First-principles data

r2SCAN+rVV10 predicts that a neutral O vacancy (next to 2 Ni and 2 Ti) in NiTi2O5 [Cmcm] (48-atom cell, from the pure elements) has an E_f of 5.09 eV.
PBEsol gives a neutral Mg vacancy in MgScGa [P31m] (27-atom cell, from the pure elements) an E_f of 1.56 eV.
LDA predicts that the neutral point defect V_As (4-fold site) in KMg2Cd2As3 [R-3m] (32-atom supercell, elemental reference states) has an E_f of 2.07 eV.
HSE06 predicts that the neutral point defect V_Sr in Sr2Pt3AgSn4 [P-4m2] (30-atom supercell, elemental reference states) (remark: doubtful: it includes the strain energy of another functional's geometry) has an E_f of 3.65 eV.
r2SCAN predicts that a neutral Au vacancy in MnAuZn2 [I-4m2] (32-atom cell, from the pure elements) has an E_f of 1.45 eV.
r2SCAN gives the neutral point defect V_K in KCuS [P6_3/mmc] (24-atom supercell, elemental reference states) an E_f of 1.74 eV.
SevenNet-l3i5 (machine-learned potential) gives the neutral point defect V_B in La4B2N5 [C2/m] (33-atom supercell, elemental reference states) an E_f of 2.61 eV.
rev-vdW-DF2 predicts that a neutral Xe interstitial in WMo3Se6Te2 [P-6m2] (36-atom cell, from the pure elements) (remark: doubtful: it includes the strain energy of another functional's geometry) has an E_f of 2.88 eV.
LDA predicts that the neutral point defect V_Ag (site 2 of 6) in Ag11CuSn3Sb [Pmm2] (32-atom supercell, elemental reference states) (remark: doubtful: it includes the strain energy of another functional's geometry) has an E_f of 0.50 eV.
PBEsol gives the neutral point defect V_Hf in HfZr3NbN5 [I4mm] (50-atom supercell, elemental reference states) (remark: doubtful: the cells may differ in a second way, such as a distortion that only some of them made, so their differences needn't come from the stated change) an E_f of 2.67 eV.
PBEsol predicts that the neutral point defect V_Y (site 2 of 5) in LaY14Zr [P4/mmm] (32-atom supercell, elemental reference states) has an E_f of 1.96 eV.
PET-MAD-S 1.6 (machine-learned potential) predicts that the neutral point defect V_Al (12-fold site) in TiIrAl5 [P4/mmm] (28-atom supercell, elemental reference states) has an E_f of 1.60 eV.
HSE06 gives the neutral point defect In_Au (site 1 of 3) in Ca2Au4InAl3 [P-4m2] (30-atom supercell, elemental reference states) (remark: doubtful: it includes the strain energy of another functional's geometry) an E_f of 0.95 eV.
HSE06 gives the neutral point defect Li_i in Na2CS3 [C2/c] (36-atom supercell, elemental reference states) (remark: doubtful: it includes the strain energy of another functional's geometry) an E_f of -0.36 eV.
PBEsol gives the neutral point defect F_i in CuF3 [Im-3] (in the fluorine-rich limit, using a cell of 32 atoms) (remark: doubtful: the cells may differ in a second way, such as a distortion that only some of them made, so their differences needn't come from the stated change) an E_f of 1.65 eV.
r2SCAN+SOC gives the neutral point defect V_Cu (4-fold site) in Ca2Cu3ZnGe4 [P-4m2] (30-atom supercell, elemental reference states) (remark: doubtful: it includes the strain energy of another functional's geometry) an E_f of 1.12 eV.
PBEsol predicts that the neutral point defect F_i in HfSn3S6Se2 [C2/m] (24-atom supercell, elemental reference states) has an E_f of -2.43 eV.
HSE06 gives the neutral point defect V_F (site 2 of 5) in NaZr2TiF11 [C2/m] (30-atom supercell, elemental reference states) (remark: doubtful: it includes the strain energy of another functional's geometry) an E_f of 6.09 eV.
HSE06+D3(BJ) gives a neutral Ga vacancy (site 1 of 3) in In5Ga3Se8 [Pm] (32-atom cell, from the pure elements) (remark: doubtful: it includes the strain energy of another functional's geometry) an E_f of 2.89 eV.
PBEsol predicts that the neutral point defect Ag_i in Au3Ag2 [P4/m] (in the gold-rich limit, using a cell of 30 atoms) has an E_f of 4.01 eV.
r2SCAN+rVV10 gives the neutral point defect V_O (site 5 of 5) in H4MnPO5F [P-1] (24-atom supercell, elemental reference states) an E_f of 4.64 eV.
HSE06 predicts that the neutral point defect As_Ga (site 3 of 5) in Ga5AlAs3Sb3 [P3m1] (48-atom supercell, elemental reference states) (remark: doubtful: it includes the strain energy of another functional's geometry) has an E_f of 1.92 eV.
rMS-RPBEl predicts that the neutral point defect V_Ni in SrPdNiSb2 [P4/nmm] (30-atom supercell, elemental reference states) (remark: doubtful: it includes the strain energy of another functional's geometry) has an E_f of 0.30 eV.
PBEsol predicts that a neutral Pd vacancy (site 1 of 2) in ScHfPd6 [P63/mmc] (32-atom cell, from the pure elements) has an E_f of 2.01 eV.